1. rhombohedral trinickel disulfide, -3% biaxial strain in the (0001) plane: GGA-PBE density of states within about 0.2 eV of the Fermi level 0.416 states/eV per atom, energy relative to the unstrained cell 22.35 meV/atom, mean in-plane stress, positive in tension -9.220 GPa
2. STO (Imma): GGA-PBE lattice constant a 5.570 Å, lattice constant b 7.869 Å, lattice constant c 5.580 Å, density 4.984 g/cm³, mean distance to the nearest neighbour 2.106 Å, shortest distance from Ti to its first shell of neighbours 1.974 Å; vs lab value: SrTiO3 (Pm-3m): density = 5.12 g/cm³ (293 K)
3. NbTaAs2O10 (Pm), on the lattice of TaNbV2O10: GGA-PBEsol mean distance to the nearest neighbour 1.843 Å, mean distance from the As site to its first shell of neighbours 1.837 Å
4. Ga7BAs8 (Pm): GGA-PBEsol (remark: without LO-TO splitting) top optical phonon 562 cm-1
5. Al3P2As (P3m1): r²SCAN+D3(BJ) computed smallest direct gap 2.900 eV
6. TiBaO2S (Pm), -2.4% uniaxial strain along [010], other dimensions held: GGA-PBE hole mass (harmonic mean over directions) 0.696 m_e, energy relative to the unstrained cell 5.213 meV/atom, uniaxial stress, positive in tension -3.640 GPa
7. NbTaCN (P4/mmm), +4.5% uniaxial strain along [001], other dimensions held: r2SCAN meta-GGA density of states within about 0.2 eV of the Fermi level 0.392 states/eV per atom, mean Fermi velocity 8.294 10⁵ m/s, energy relative to the unstrained cell 39.65 meV/atom, uniaxial stress, positive in tension 23.91 GPa
8. CdPtSeTe (P4/mmm): GGA-PBEsol elastic constant C33 186.4 GPa, elastic constant C44 15.05 GPa, Poisson's ratio (Hill average) 0.349, longitudinal speed of sound in a polycrystal 3.792 km/s, transverse speed of sound in a polycrystal 1.827 km/s, elastic Debye temperature 219.7 K